Calculated properties

DFT (r2SCAN) run on orthorhombic Ni4PtGa (space group #74) finished: magnetic moment = 0.39 μB/atom
DFT (r2SCAN) run on orthorhombic Ni6In2AlSn3 (space group #25) finished: plasma frequency = 4.56 eV, rms Fermi velocity = 5.05 ×10⁵ m/s, resistivity times mean free path = 13.5 ×10⁻¹⁶ Ω m², lowest plasma frequency = 3.19 eV, highest plasma frequency = 6.45 eV, resistivity times mean free path along best axis = 7.87 ×10⁻¹⁶ Ω m²
DFT (r2SCAN) run on monoclinic Ca3Au7Ga4 (space group #12) finished: formation energy = -0.62 eV/atom
DFT (r2SCAN) run on monoclinic Ba2In2Al (space group #12) finished: electrons per atom (filled shells, Al 3p) = 2.5, band centre from the Fermi level (filled shells, Al 3p) = -2.21 eV
DFT (r2SCAN) run on rhombohedral La5NS4 (space group #166) finished: shear modulus = 44.7 GPa, Young's modulus = 115 GPa, Poisson ratio = 0.29, density = 5.80 g/cm³, hydrostatic bulk modulus = 91.0 GPa, universal anisotropy index = 1.2
DFT (r2SCAN) run on orthorhombic Ca3Ti2O7 (space group #63) finished: electron density of states mass = 1.9 m_e, effective density of conduction states at 300 K = 6.4e+19 per cm³, distance to the next conduction band = 0.01 eV, hole mass = 5.6 m_e, hole density of states mass = 12 m_e, effective density of valence states at 300 K = 1.1e+21 per cm³
DFT (r2SCAN) run on triclinic Sr3Ru2O9 (space group #2), Mössbauer hyperfine parameters of 99Ru finished: mean isomer shift against Ru metal = 0.32 mm/s
DFT (r2SCAN) run on monoclinic Ta4Nb5Pt2 (space group #12) finished: volume = 17.4 Å³/atom
r2SCAN+rVV10 run on trigonal TaSeS (space group #164) finished: elastic constant (C11) = 186 GPa, elastic constant (C12) = 58.2 GPa, elastic constant (C13) = 8.7 GPa, elastic constant (C33) = 43.8 GPa, elastic constant (C44) = 10.7 GPa, elastic constant (C14) = -0.5 GPa
DFT (r2SCAN) run on cubic ScFeZn4 (space group #216) finished: nearest neighbours (Zn–Zn) = 2.49 Å, nearest neighbours (Fe–Zn) = 2.93 Å, nearest neighbours (Sc–Zn) = 2.93 Å
DFT (r2SCAN) run on tetragonal YSc2Pt3 (space group #123) finished: mean Bader basin volume (Y) = 14.5 Å³, mean Bader basin volume (Sc) = 10.1 Å³, mean Bader basin volume (Pt) = 26.1 Å³
DFT (r2SCAN) run on Y2Co4Si3P (space group P4mm) finished: formation energy = -0.84 eV/atom